Computed values

Formula	Case	Method	Remark	Result
TiN(111), with a full layer of O in the places of the next N, and H on one O in three, carrying the product of O-H* + Ru(acac)2(CO)2 → O-Ru(acac)(CO)2* + Hacac	H2 adsorbed, 1.62 nm² cell, gas at 10 Pa	transition-state theory on optB88-vdW//r²SCAN+rVV10	not checked against measurements; the precursor's own reaction is doubtful	log₁₀ of the equilibrium fractional surface coverage of the undissociated molecule at 250 °C, reactions excluded -7.7
clean W(110)	Mo(C6H6)2 adsorbed on a full inhibitor layer of aniline (bound by aniline → C6H6N* + ½ H2; 2.7 per nm²), less one molecule per cell,, 1.48 nm² cell, gas at 10 Pa	transition-state theory on rev-vdW-DF2//r²SCAN+rVV10	not checked against measurements; a structure isn't fully relaxed; with estimated vibrations	log₁₀ of the equilibrium fractional surface coverage of the undissociated molecule at 250 °C, reactions excluded -3.1
clean Cu(111)	bis(hexafluoroacetylacetonato)copper adsorbed on a full inhibitor layer of butanethiol (bound by BuSH → C4H9S* + ½ H2; 6.1 per nm²), less one molecule per cell,, 1.48 nm² cell, gas at 10 Pa	transition-state theory on rev-vdW-DF2//r²SCAN+rVV10	not checked against measurements; the adsorbed precursor is ionized, so this holds only at about one per cell; with estimated vibrations	log₁₀ of the equilibrium fractional surface coverage of the undissociated molecule at 250 °C, reactions excluded -5.4
non-crystalline SiO2 with 4.1 surface OH groups per square nanometer	HfCl4 adsorbed on a full inhibitor layer of (tert-butyl)(dimethylamino)dimethylsilane (bound by SiMe2(tBu)(NMe2) + H* → SiC6H15* + C2H7N; 2.1 per nm²), 1.45 nm² cell, gas at 10 Pa	transition-state theory on r²SCAN+rVV10	not checked against measurements; one patch of a glass that a learned potential made; the slab has a lower form; with estimated vibrations	log₁₀ of the equilibrium fractional surface coverage of the undissociated molecule at 250 °C, reactions excluded -6.1
amorphous HfO2 slab terminated by 6.7 F per nm²	MoCl5 adsorbed on a full inhibitor layer of butanethiol (bound by BuSH + F* → C4H9S* + HF; 4.2 per nm²), 1.19 nm² cell, gas at 10 Pa	transition-state theory on HSE06-D3(BJ)//r²SCAN+rVV10	not checked against measurements; one patch of a glass that a learned potential made; the slab has a lower form; with estimated vibrations	log₁₀ of the equilibrium fractional surface coverage of the undissociated molecule at 400 °C, reactions excluded -7.6
clean Ta(110)	HfCl4 adsorbed on a full inhibitor layer of aniline (bound by aniline → C6H6N* + ½ H2; 2.4 per nm²), less one molecule per cell,, 1.23 nm² cell, gas at 10 Pa	transition-state theory on rev-vdW-DF2//r²SCAN+rVV10	not checked against measurements; with estimated vibrations	log₁₀ of the equilibrium fractional surface coverage of the undissociated molecule at 250 °C, reactions excluded 0.0
clean Ru(0001)	RuO4 adsorbed on a full inhibitor layer of (dimethylamino)dimethyl(octyl)silane (bound by SiMe2(nOct)(NMe2) → SiC12H28N* + ½ H2; 1.9 per nm²), 1.57 nm² cell, gas at 10 Pa	transition-state theory on optB88-vdW//r²SCAN+rVV10	not checked against measurements; the adsorbed precursor is ionized, so this holds only at about one per cell; the inhibitors move aside, over an unknown barrier; with estimated vibrations	log₁₀ of the equilibrium fractional surface coverage of the undissociated molecule at 250 °C, reactions excluded -0.1
clean Mo(110)	Mo(CO)6 adsorbed on a full inhibitor layer of iodoethane (bound by EtI → C2H5* + I*; 2.6 per nm²), 1.54 nm² cell, gas at 10 Pa	transition-state theory on r²SCAN+rVV10	not checked against measurements; it binds more strongly between the inhibitors; the inhibitors move aside, over an unknown barrier; with estimated vibrations	log₁₀ of the equilibrium fractional surface coverage of the undissociated molecule at 250 °C, reactions excluded -10.0